Computed values

With DFT-HSE06, we obtain for Ti4Ru [I4/m] a cell volume per atom of 16.0 Å³/atom. Calculations on LaZnAsN [R3m] with HSEsol+SOC yield a cell volume per atom of 20.4 Å³/atom. With evGW0@r²SCAN, we obtain for Al8P3As4Sb [Pm] a computed minimum direct band gap of 1.632 eV. Calculations on Pt5ZnAl2 [Cmmm] with SevenNet-l3i5 (machine-learned potential) yield a formation energy per atom of -0.80 eV per atom. Calculations on monoclinic Cs₂ZrBr₅Cl [#8] with DFT-PBEsol yield a cell volume per atom of 34.0 Å³/atom. With OFR2, we obtain for Al5Ge [Cmmm] a cell volume per atom of 16.2 Å³/atom. Calculations on orthorhombic Ca₂Pd₄SiGeSb₂ [#38] with DFT-PBEsol yield a cell volume per atom of 19.9 Å³/atom. With DFT (LDA), we obtain for Ga2BiSbO8 [Immm] a formation energy per atom of -1.79 eV per atom.